First-principles data

Ti2Mn2GeAs in Pmc21 | r²SCAN | volume: 14.9 Å³/atom
MnP-type PdSi in Pnma, (011) surface, slab: large | RPBE | adsorption energy of H by RPBE: -0.49 eV | adsorption energy of CO by RPBE: -0.41 eV | adsorption energy of H less that of CO by RPBE: -0.08 eV
RbPb2I4Br(001) slab in C2/m | band alignment in G0W0 (on r2SCAN's bands) (remark: about 1.3 eV less on a face of like energy) | limiting margin for splitting neutral water by G0W0 at the most stable face: 1.03 eV
Ta9As2S6 in P-62m | r²SCAN | bulk modulus: 117 GPa
Fe3Ir2(11-2) slab in C2/m | RPBE | adsorption energy of O by RPBE: -0.10 eV | adsorption energy of CO by RPBE: -1.96 eV | adsorption energy of O less that of CO by RPBE: 1.86 eV
Cu2AuZn3(132) slab in Immm | r²SCAN | work function: 4.81 eV
Ag4PbMg13In2Te20 in I-4 | r2SCAN+rVV10 | magnetic moment: 0.00 μB/atom
Mo2Sn30Ge15Si15Bi2 in P1 | r²SCAN (remark: the magnetic order is undecided) | largest atomic moment: 2.13 μB | magnetisation: 0.00 T | lead of parallel spins over the best other order: -2 meV per magnetic atom